Computed values

compound	space group	case	functional	remark	result
Zr6BI12	R-3	niobium incorporated on the zirconium sublattice, 1 in 12	r²SCAN	-	unit-cell edge length a 14.81 Å; c-axis lattice parameter 10.28 Å; average distance from the impurity site to its closest neighbour 2.241 Å; volume change per atom 0.109 %
AcZn2VN4	I-42m	-	BEEF-vdW	-	CBM effective mass 0.87 m_0
Ta5Mn4Fe	P4/mmm	-	GGA-PBEsol	without LO-TO splitting	highest optical phonon frequency at Γ 294 cm-1
CsClF	I4/mmm	-	HSE	-	unit-cell edge length a 4.295 Å; c-axis lattice parameter 19.30 Å; theoretical density 3.496 g/cm3; nearest-neighbor distance averaged over all atoms 2.481 Å; minimum distance between any two atoms 2.048 Å
Nb8As3P5	Pmm2	-	r2SCAN-L	-	electronic DOS in a window of about ±0.4 eV centered on the Fermi energy 0.291 states/eV per atom
Na2PtS2	Cmc21	Cl substituting for S (7-fold site), 1 in 12	r2SCAN+rVV10	-	energy of substitution 0.7 eV
Rb2Li2ThO4	C2/m	tantalum incorporated on the thorium sublattice, 25% Ta	HSE	doubtful	computed largest energy gap near the Fermi level 4.161 eV; computed energy of the lowest unoccupied state relative to the highest occupied state 0.386 eV; net spin magnetic moment per cell 1 Bohr magnetons
LaZr4Se8	R-3m	bromine incorporated on the selenium sublattice (3-fold site), 1 in 16	SevenNet-0 (machine-learned potential)	-	energy of substitution 0.1 eV
Ti8Ta	I4/mmm	(110) surface, 6.1 Å film	r²SCAN	-	nearest-neighbor distance averaged over all atoms 2.779 Å; slab thickness between the outermost nuclei 3.805 Å; minimum distance between any two atoms 2.773 Å
Mg2Pd3Sb	P-3m1	(11-20) surface, 4.5 Å film	r2SCAN+D3(BJ)	doubtful	electronic DOS in a window of about ±0.2 eV centered on the Fermi energy 0.307 states/eV per atom
Y2Cu3InGa4	C222	tin incorporated on the gallium sublattice (site 1 of 3), 1 in 12	r2SCAN+SOC	-	electronic DOS in a window of about ±0.4 eV centered on the Fermi energy 0.320 states/eV per atom
Au3Ga2Al	Pmmn	(001) surface, 10.5 Å film	r²SCAN	-	nearest-neighbor distance averaged over all atoms 2.570 Å; slab thickness between the outermost nuclei 8.491 Å; minimum distance between any two atoms 2.472 Å